formula, space group, case, theory, remark, result
NaNbO2F2, No. 14, at 300 K, DFT (r2SCAN), -, frequency below which heat is carried in 100 nm grains (50%) 64 cm-1; frequency below which heat is carried in 100 nm grains (90%) 607 cm-1
manganese orthotitanate (Mn2TiO4), No. 95, at 600 K, r2SCAN+U, -, frequency below which heat is carried (50%) 55 cm-1; frequency below which heat is carried (90%) 103 cm-1
wurtzite aluminium arsenide, -, -, DFT (r2SCAN), -, vibrational free energy (50 K) 44 meV/atom; vibrational free energy (100 K) 42 meV/atom; vibrational free energy (200 K) 28 meV/atom; vibrational free energy (298 K) 5 meV/atom; vibrational free energy (600 K) -107 meV/atom; vibrational free energy (1000 K) -312 meV/atom
Zr2Cu, I4/mmm, -, DFT (r2SCAN), without LO-TO splitting, highest zone-center phonon frequency 214 cm⁻¹
Au4SnP10, No. 160, -, HSE06+SOC, -, "undoped conductivity over relaxation time (a, 300 K) 7.6 ×10¹⁸ per Ω m s; undoped conductivity over relaxation time (a, 600 K) 8.4 ×10¹⁸ per Ω m s; undoped conductivity over relaxation time (a, 900 K) 9.7 ×10¹⁸ per Ω m s; undoped conductivity over relaxation time (c, 300 K) 6.6 ×10¹⁸ per Ω m s; undoped conductivity over relaxation time (c, 600 K) 7.4 ×10¹⁸ per Ω m s; undoped conductivity over relaxation time (c, 900 K) 8.7 ×10¹⁸ per Ω m s"
Li2EuSiO4, No. 152, -, DFT (r2SCAN), -, formation energy -2.86 eV per atom
Mn2TiS6, P-3m1, -, hybrid DFT (HSE06), -, electronic permittivity 14.2; refractive index 3.77; birefringence 1.573; reflectance below the gap 0.337; electronic polarisability 32.6 Å³ per formula unit
HgGeSe, No. 31, free holes, HSE06+SOC, -, Seebeck coefficient at 900 K (doping 1e+18 per cm³) -83 μV/K; Seebeck coefficient at 900 K (doping 1e+19 per cm³) 152 μV/K; Seebeck coefficient at 900 K (doping 1e+20 per cm³) 275 μV/K; Seebeck coefficient at 900 K (doping 1e+21 per cm³) 116 μV/K